First-principles data

Within r2SCAN, tetragonal lithium aluminum selenide (LiAlSe2) in I-42d is found to have a formation energy of -1.3 eV/atom. Within PBEsol, tetragonal Ba3Mg4Sr in P4/mmm (+1.5% uniaxial strain along [001]) (remark: doubtful) is found to have an energy relative to the unstrained cell of 0.147 meV/atom. TiAuAg in I4mm was studied in MACE-MPA-0 (machine-learned potential) (remark: doubtful: the cell is unstable against strain in DFT), where its elastic constant C44 equals 70.83 GPa and its Poisson's ratio (Hill average) equals 0.351. ZrNb3CrN5 in R3m was studied in r2SCAN, where its volume equals 11 Å³/atom. Within SevenNet-0 (machine-learned potential), CaN6 in Fddd (-3.6% biaxial strain in the (100) plane, other dimensions held) is found to have an energy relative to the unstrained cell of 10.45 meV/atom and a mean in-plane stress, positive in tension of -3.629 GPa. tetragonal AsCdCo2P in I4mm was studied in AM05, where its density of states within about 0.2 eV of the Fermi level equals 0.685 states/eV per atom, its spin polarisation near the Fermi level equals -3.54 % and its largest spin moment on one atom equals 0.118 μB. gamma-Cu9In4 (at 2.5 GPa) was studied in PBEsol (remark: doubtful), where its change in volume equals -1.856 %. monoclinic AsK3P2 in C2/c (+1.6% uniaxial strain along [100], other dimensions held) was studied in HSE06 (remark: doubtful), where its hole mass (harmonic mean over directions) equals 2.116 m_e. Within SevenNet-0 (machine-learned potential), rhombohedral Cd7S3Te4 in R3m is found to have a shear modulus (Hill average) of 11.00 GPa, a Young's modulus (Hill average) of 30.12 GPa, an elastic constant C11 of 54.27 GPa, an elastic constant C12 of 30.05 GPa, an elastic constant C13 of 28.24 GPa and an elastic constant C33 of 64.21 GPa. Within LDA, hexagonal NiRu9 in P-6m2 (-3.6% biaxial strain in the (0001) plane) (remark: doubtful: the k-mesh, or the interpolation on it, may be too coarse) is found to have a density of states within about 0.2 eV of the Fermi level of 0.878 states/eV per atom. Within LDA, orthorhombic Pd5V in Cmmm (remark: doubtful: it includes the strain energy of another functional's geometry) is found to have a formation energy of -0.2 eV/atom. cubic Br6Tl2W in Fm-3m (-3% biaxial strain in the (111) plane) was studied in HSE06 (remark: doubtful: the cells may be in different spin or electronic states, so their differences needn't come from the stated change), where its calculated band gap equals 0.0 eV. Within SevenNet-0 (machine-learned potential), tetragonal AuBaGe2Li in I-4m2 (remark: without LO-TO splitting) is found to have a highest zone-center phonon frequency of 291 cm-1. tetragonal MoO6W in P4mm (-2.4% uniaxial strain along [110]) was studied in r2SCAN, where its volume equals 14 Å³/atom. Zr2Au2C in R-3m was studied in MACE-MPA-0 (machine-learned potential) (remark: without LO-TO splitting), where its highest zone-center phonon frequency equals 442 cm-1. Within LDA, hexagonal CFe6Si2 in P-62m (spins ferromagnetic) is found to have a net magnetic moment of 1.3 μB/atom.